Within r2SCAN meta-GGA, the (11-20) face of Pd2TeSe6 (P-31m) (film 6.7 angstroms in thickness) is found to have a mean NN distance of 2.503 Å, a height difference between the highest and lowest nuclei in the film of 5.247 Å and a minimum distance between any two atoms of 2.428 Å. Within HSE06 hybrid DFT, the (11-20) face of ilmenite NiTiO3 (film 10.0 angstroms in thickness) (remark: not the ground state) is found to have a mean NN distance of 1.878 Å, a height difference between the highest and lowest nuclei in the film of 9.442 Å and a minimum distance between any two atoms of 1.714 Å. Within HSE06 hybrid DFT, the (001) face of CsHg2GaTe4 (I222) (film 9.4 angstroms in thickness) is found to have a mean NN distance of 2.809 Å, a height difference between the highest and lowest nuclei in the film of 8.336 Å and a minimum distance between any two atoms of 2.639 Å. Within r2SCAN meta-GGA, the (100) face of RhPd2Cu5 (I4/mmm) (film 5.7 angstroms in thickness) is found to have a mean NN distance of 2.511 Å, a height difference between the highest and lowest nuclei in the film of 3.992 Å and a minimum distance between any two atoms of 2.471 Å. Within GGA-PBEsol, the (11-20) face of GdCd2 (P6/mmm) (film 7.4 angstroms in thickness) is found to have a mean NN distance of 2.993 Å, a height difference between the highest and lowest nuclei in the film of 5.093 Å and a minimum distance between any two atoms of 2.856 Å. The (010) face of La6PtSe5 (C2/m) (film 6.4 angstroms in thickness) was studied in r2SCAN meta-GGA, where its mean NN distance equals 2.951 Å, its height difference between the highest and lowest nuclei in the film equals 4.363 Å and its minimum distance between any two atoms equals 2.845 Å. A thin (110)-oriented layer of Tl5BiTe4 (roughly 9 angstroms thick, using the ordered phase's crystallographic axes, outermost thallium atoms replaced by rubidium) was studied in GGA-PBEsol, where its mean NN distance equals 3.114 Å, its out-of-plane distance between the outermost atoms equals 8.505 Å and its separation between a replacement atom and the closest atom in the rest of the thin film equals 3.534 Å. Within r2SCAN meta-GGA, the (11-20) face of Nb2AuC (R3m) (film 4.7 angstroms in thickness) is found to have a mean NN distance of 2.286 Å, a height difference between the highest and lowest nuclei in the film of 3.415 Å and a minimum distance between any two atoms of 2.100 Å. The (101) face of Nb4BSi (P4/mcc) (film 5.7 angstroms in thickness) was studied in r2SCAN meta-GGA, where its mean NN distance equals 2.369 Å, its height difference between the highest and lowest nuclei in the film equals 4.303 Å and its minimum distance between any two atoms equals 2.129 Å. Within HSE06 hybrid DFT, the (001) face of Cu4ZrS4 (I-42m) (film 5.3 angstroms in thickness) is found to have a mean NN distance of 2.219 Å, a height difference between the highest and lowest nuclei in the film of 2.941 Å and a minimum distance between any two atoms of 2.112 Å. Within r2SCAN meta-GGA, the (10-10) surface of LaPtPdIn (P63mc) (12.0 Å film) is found to have a mean NN distance of 2.785 Å, a height difference between the highest and lowest nuclei in the film of 10.23 Å and a minimum distance between any two atoms of 2.663 Å. Within GGA-PBEsol, a thin (110)-oriented layer of MnNi2Al3 (≈8 Å thick, Al → Zn substitution at the outermost Al sites) is found to have a mean NN distance of 2.431 Å, an out-of-plane distance between the outermost atoms of 6.261 Å and a separation between a replacement atom and the closest atom in the rest of the thin film of 2.455 Å. The (110) face of Zn2OSe (I-42d) (film 5.4 angstroms in thickness) was studied in HSE06 hybrid DFT, where its mean NN distance equals 2.033 Å, its height difference between the highest and lowest nuclei in the film equals 4.633 Å and its minimum distance between any two atoms equals 1.881 Å. Within HSE06 hybrid DFT, the (11-20) surface of Pb2SnSeTe2 (P3m1) (6.7 Å film) is found to have a mean NN distance of 2.844 Å, a height difference between the highest and lowest nuclei in the film of 4.591 Å and a minimum distance between any two atoms of 2.524 Å. Within r2SCAN meta-GGA, the (100) face of Sc5SiS5 (C2/m) (film 5.5 angstroms in thickness) is found to have a mean NN distance of 2.558 Å, a height difference between the highest and lowest nuclei in the film of 3.989 Å and a minimum distance between any two atoms of 2.475 Å. The (010) face of Ba3SiI2 (Fddd) (film 6.9 angstroms in thickness) was studied in HSE06 hybrid DFT, where its mean NN distance equals 3.268 Å, its height difference between the highest and lowest nuclei in the film equals 3.874 Å and its minimum distance between any two atoms equals 3.065 Å. Within r2SCAN meta-GGA, the (11-20) face of BaSrMgPd (R3m) (film 11.4 angstroms in thickness) is found to have a mean NN distance of 2.930 Å, a height difference between the highest and lowest nuclei in the film of 9.873 Å and a minimum distance between any two atoms of 2.645 Å. Within r2SCAN meta-GGA, the (010) face of Ir3Zn7 (C2/m) (film 7.7 angstroms in thickness) is found to have a mean NN distance of 2.499 Å, a height difference between the highest and lowest nuclei in the film of 6.468 Å and a minimum distance between any two atoms of 2.417 Å. Within r2SCAN meta-GGA, the (100) face of Ta2Si (I4/mcm) (film 15.3 angstroms in thickness) is found to have a mean NN distance of 2.587 Å, a height difference between the highest and lowest nuclei in the film of 13.68 Å and a minimum distance between any two atoms of 2.522 Å. Within HSE06 hybrid DFT, the (101) face of Ba3Lu2O6 (I4/mmm) (film 4.2 angstroms in thickness) is found to have a mean NN distance of 2.232 Å, a height difference between the highest and lowest nuclei in the film of 3.591 Å and a minimum distance between any two atoms of 2.040 Å. Within r2SCAN meta-GGA, the (11-20) surface of Ru2PtNiAl4 (R-3m) (6.3 Å film) is found to have a mean NN distance of 2.512 Å, a height difference between the highest and lowest nuclei in the film of 4.361 Å and a minimum distance between any two atoms of 2.445 Å. A thin (100)-oriented layer of Ta2NbAl2 (roughly 14 angstroms thick, using the ordered phase's crystallographic axes, outermost aluminum atoms replaced by gallium) was studied in GGA-PBEsol, where its mean NN distance equals 2.590 Å, its out-of-plane distance between the outermost atoms equals 12.55 Å and its separation between a replacement atom and the closest atom in the rest of the thin film equals 2.514 Å. Within r2SCAN meta-GGA, the (010) surface of NbW2Mo3 (Cmmm) (19.0 Å film) is found to have a mean NN distance of 2.701 Å, a height difference between the highest and lowest nuclei in the film of 17.21 Å and a minimum distance between any two atoms of 2.625 Å. The (001) face of CaBi2O4 (C2/m) (film 12.2 angstroms in thickness) was studied in HSE06 hybrid DFT, where its mean NN distance equals 2.156 Å, its height difference between the highest and lowest nuclei in the film equals 10.09 Å and its minimum distance between any two atoms equals 2.087 Å. The (11-20) face of Pb3Sn2Se2Te3 (R3m) (film 8.8 angstroms in thickness) was studied in HSE06 hybrid DFT, where its mean NN distance equals 2.896 Å, its height difference between the highest and lowest nuclei in the film equals 6.950 Å and its minimum distance between any two atoms equals 2.762 Å. Within GGA-PBEsol, the (11-20) face of InZnVF6 (P312) (film 8.0 angstroms in thickness) is found to have a mean NN distance of 1.947 Å, a height difference between the highest and lowest nuclei in the film of 7.660 Å and a minimum distance between any two atoms of 1.807 Å. A (100) film of Ir2CoZn (about 9 Å thick, with Ni for the outermost Co) was studied in GGA-PBEsol, where its mean NN distance equals 2.560 Å, its out-of-plane distance between the outermost atoms equals 7.622 Å and its separation between a replacement atom and the closest atom in the rest of the thin film equals 2.530 Å. The (101) face of Fe2Si (P4/mmm) (film 10.5 angstroms in thickness) was studied in GGA-PBEsol, where its mean NN distance equals 2.349 Å, its height difference between the highest and lowest nuclei in the film equals 9.612 Å and its minimum distance between any two atoms equals 2.300 Å. Within r2SCAN meta-GGA, the (010) face of MgHg4Te5 (R3m) (film 4.6 angstroms in thickness) is found to have a mean NN distance of 2.751 Å, a height difference between the highest and lowest nuclei in the film of 2.844 Å and a minimum distance between any two atoms of 2.722 Å. A (110) film of CaCuBi (about 9 Å thick, with Sr for the outermost Ca) was studied in GGA-PBEsol, where its mean NN distance equals 2.786 Å, its out-of-plane distance between the outermost atoms equals 7.533 Å and its separation between a replacement atom and the closest atom in the rest of the thin film equals 2.968 Å. Within GGA-PBEsol, the (110) face of rock-salt AmP (film 10.0 angstroms in thickness) is found to have a mean NN distance of 2.752 Å, a height difference between the highest and lowest nuclei in the film of 7.851 Å and a minimum distance between any two atoms of 2.722 Å. Within r2SCAN meta-GGA, the (100) face of W5Cr (C2/m) (film 9.3 angstroms in thickness) is found to have a mean NN distance of 2.592 Å, a height difference between the highest and lowest nuclei in the film of 7.482 Å and a minimum distance between any two atoms of 2.506 Å.